Computed values

| Compound | Space group | System | Method | Remark | Result | measured |
|---|---|---|---|---|---|---|
| monoclinic yttrium tungsten nitride YWN₃ | P2₁/m | - | HSE06 | - | computed direct gap E_g,dir 2.338 eV | - |
| Ag5Sn2 | P4/mmm | - | PBEsol | - | V/N 20 Å³/atom | - |
| hexagonal cesium calcium scandium fluoride CsCaScF₆ | P-6 | - | r2SCAN | - | ε_s 12 | - |
| tetragonal vanadium tantalum niobium carbide V₃Ta₂NbC₆ | P4mm | - | AM05 | doubtful: it includes the strain energy of another functional's geometry | ΔH_f -0.5 eV per atom | - |
| monoclinic strontium nickel iodide Sr₂NiI₆ | C2/m | - | rVV10 | - | net spin moment 0.2 μB/atom | - |
| rhombohedral magnesium cadmium zinc selenide MgCd₂ZnSe₄ | R3m | - | r2SCAN | - | hole eff. mass (directional harmonic avg.) 0.354 mₑ | - |
| tetragonal ZnMoO₄ (zinc molybdenum oxide) | I4₁/a | - | LAK | - | hole eff. mass (directional harmonic avg.) 3.084 mₑ | - |
| rhombohedral gadolinium scandium oxide GdScO₂ | R-3m | external pressure of 12 GPa | HSE06 | - | lowest zone-center optical phonon frequency (negative if imaginary) 135.1 cm-1 | - |
| rutile-type calcium dichloride | - | - | B3PW91 | - | computed direct gap E_g,dir 7.263 eV | CaCl2 (Pnnm): band gap 10.5 eV (single crystal, XPS and quantum yield) |
| orthorhombic Ge₂SiC | Pmm2 | - | PBEsol | - | electronic density of states near the Fermi level (within about 0.2 eV) 0.221 states/eV per atom; mean carrier speed at the Fermi energy 9.263 10⁵ m/s; direction-averaged Drude plasma frequency 5.851 eV; mean ρ_0 × λ over crystal directions 14.47 10⁻¹⁶ Ω m² | - |
| SnO2 | P3221 | - | r2SCAN | - | ε_s 8 | SnO2 (P42/mnm): static permittivity 9 (ceramic) |
| trigonal Hg-Bi compound HgBi₂ | P-3m1 | - | PBEsol | - | electronic density of states near the Fermi level (within about 0.4 eV) 0.404 states/eV per atom; maximum phonon frequency at Γ (simulation cell) 102.4 cm-1 | - |
| HgAl2Se2 | C2/m | - | HSE06 | - | computed energy gap 1.7 eV | - |
| rhombohedral bismuth scandium aluminum oxide Bi₂ScAlO₆ | R3 | +1.5% biaxial strain parallel to (0001) | HSE06 | - | computed energy gap 4.2 eV | - |
| monoclinic AlGaPBi | Cc | - | PBEsol | - | lowest zone-center optical phonon frequency (negative if imaginary) 50.87 cm-1 | - |
| TaNi6Si4 | P-6m2 | - | HSE06 | - | lowest zone-center optical phonon frequency (negative if imaginary) 110.5 cm-1 | - |